DFT results

Formula & Symmetry & Method & Remark & Energy of mixing from VPd3 and VCu3 in the I4/mmm structure [meV/atom] \\
\hline
V$_{2}$Cu$_{5}$Pd & C222 & MACE-MPA-0 (machine-learned potential) & not the ground state; doubtful: the cell and its end members may not have kept one structure & -20.07 \\